First-principles data

Q: What does optB88-vdW//rev-vdW-DF2 give for cyclo[CCCH₂CH₂CCCHCH]* + O* → cyclo[CCCH₂CHCCCHCH]* + OH* on Ir(100) (remark: the same calculation in rev-vdW-DF2 missed its lab check)?
A: The ETS − EIS, with the reactants adsorbed separately as the initial state is 1.21 eV.

Task: estimate the r²SCAN+rVV10//rev-vdW-DF2 result for CH₃C(O)O* + O* -> CH₂C(O)O* + OH* on Pt (111) (remark: the same calculation in rev-vdW-DF2 missed its lab check).
Answer: ETS − EIS, with the reactants adsorbed separately as the initial state 1.92 eV

Task: estimate the rev-vdW-DF2 result for the surface reaction AlH(CH₃)₂* + CuCl* → AlH(CH₃)₂Cl* + Cu* on an Al/Cu-terminated η2-CuAl(001) slab in the b < c < a axis setting (remark: this method missed its lab check).
Answer: ETS − EIS, with the reactants adsorbed separately as the initial state 0.55 eV

Q: What does r²SCAN+rVV10//rev-vdW-DF2 give for the reaction (EtCp)* + O* → cyclo[C(CHCH3)CHCHCHCH]* + OH* on Rh(100) (remark: the same calculation in rev-vdW-DF2 missed its lab check; a lower path, on which other bonds change too, may exist)?
A: The ETS − EIS, with the reactants adsorbed separately as the initial state is 0.93 eV.

Q: What does RPBE//rev-vdW-DF2 give for the reaction Ru(cymene)(tmm)* + O* → Ru(cyclo[C(C(CH3)2)CHCHC(CH3)CHCH])(tmm)* + OH* on Ru(0001) precovered with 7.5 O per nm² (1.59 nm² cell, cymene: p-cymene, tmm: trimethylenemethane)?
A: The ETS − EIS, with the reactants adsorbed separately as the initial state is 0.78 eV.

Q: What does r²SCAN+rVV10//rev-vdW-DF2 give for the reaction Ru(CH3CH(CH2)CH3)Cl3* + H* → RuCl3* + CH3CH(CH3)CH3* on Al/Ru-terminated RuAl(110) (remark: the same calculation in rev-vdW-DF2 missed its lab check; the slab's lower magnetic state isn't used)?
A: The ETS − EIS, with the reactants adsorbed separately as the initial state is 1.11 eV.

Task: estimate the r²SCAN+rVV10//rev-vdW-DF2 result for the reaction Al(N(CH3)2)3* + ZrCpCl3* → Al(N(CH3)2)3Cl* + ZrCpCl2* on Al-terminated D023-ZrAl3(110) (remark: the same calculation in rev-vdW-DF2 missed its lab check).
Answer: ETS − EIS, with the reactants adsorbed separately as the initial state 1.21 eV

Q: What does RPBE//rev-vdW-DF2 give for the reaction MoH2Cp2* + O* → MoH2(Cp)* + cyclo[CH(O)CHCHCHCH]* on Mo(111) (remark: an adsorbate's ring lies on the surface, and has nearly left its metal; the barrier may be far too high, as the path may not begin at the reactant's lowest pose; DFT didn't follow the whole path)?
A: The ETS − EIS, with the reactants adsorbed separately as the initial state is 2.03 eV.